First-principles data

compound; symmetry; system; method; remark; result
CdHg6Te7; R3m, No. 160; -; DFT (PBEsol); -; calculated energy separation between the highest filled and lowest empty states 0.000 eV
Ba2Y2Ge2O; I4/mmm; P substituting for O, 1 in 5; HSE06 hybrid DFT; -; calculated energy separation between the highest filled and lowest empty states 0.000 eV
YSc3In4N8; R3m, No. 160; O incorporated on the N sublattice (site 2 of 8), O doping level: 12.5%; SCAN+rVV10; -; calculated energy separation between the highest filled and lowest empty states 0.000 eV
rh-indium oxide; -; Ir incorporated on the In sublattice, 1 of 12 replaced; M05-2X; -; "calculated energy separation between the highest filled and lowest empty states 4.759 eV; total spin magnetic moment of the cell 0.000 μ_B; largest local magnetic moment (spin contribution) 0.000 μ_B"
Ba2HfTe4; P21/m, No. 11; vanadium incorporated on the Hf sublattice, 1 of 4 replaced; DD-r2SCANH; -; "calculated energy separation between the highest filled and lowest empty states 1.822 eV; total spin magnetic moment of the cell 1 μ_B; largest local magnetic moment (spin contribution) 1.422 μ_B"
2H-copper aluminum oxide; -; Pb incorporated on the Al sublattice, Pb doping level: 12.5%; SOGGA; -; calculated energy separation between the highest filled and lowest empty states 0.000 eV
As14Be2Te19; P1, No. 1; close dopant pair; HSE06+D3(BJ); -; calculated energy separation between the highest filled and lowest empty states 0.000 eV
Cr3AgO8; P-1, No. 2; Mo incorporated on the Cr sublattice (6-fold site), 1 of 9 replaced; r2SCANh; -; "calculated energy separation between the highest filled and lowest empty states 0.822 eV; total spin magnetic moment of the cell 9 μ_B; largest local magnetic moment (spin contribution) 2.518 μ_B"
Hg7Se2Te5; P1; S substituting for Te (site 2 of 5), 1 in 10; r2SCAN+D3(BJ); -; calculated energy separation between the highest filled and lowest empty states 0.000 eV
C40 molybdenum disilicide; -; Ni incorporated on the Si sublattice, 1 of 18 replaced; HSE06 hybrid DFT; -; calculated energy separation between the highest filled and lowest empty states 0.000 eV
chalcopyrite copper gallium telluride; -; Hf incorporated on the Cu sublattice, 1 of 8 replaced; DFT (PBEsol); doubtful: the moment doesn't fit the electron count, so bands are partly filled on this k-mesh; calculated energy separation between the highest filled and lowest empty states 0.000 eV
Ba3SiCl2; Immm; neutral Si vacancy, 30-atom cell; HSE06 hybrid DFT; -; calculated energy separation between the highest filled and lowest empty states 0.000 eV
In2BP3; I-4m2, No. 119; Fe incorporated on the In sublattice, 1 of 10 replaced; DFT (PBEsol); -; calculated energy separation between the highest filled and lowest empty states 0.000 eV
orthorhombic calcium zirconate; Pnma, No. 62; Rh incorporated on the Ca sublattice, 1 of 8 replaced; HISS; -; "calculated energy separation between the highest filled and lowest empty states 4.300 eV; total spin magnetic moment of the cell 3 μ_B; largest local magnetic moment (spin contribution) 2.287 μ_B"
LaSbP2; Cm, No. 8; Sr incorporated on the La sublattice, 1 of 9 replaced; HSE06 hybrid DFT; -; calculated energy separation between the highest filled and lowest empty states 0.000 eV
AuO; I41/a, No. 88; N incorporated on the O sublattice, 1 of 16 replaced; DFT-LDA; -; calculated energy separation between the highest filled and lowest empty states 0.106 eV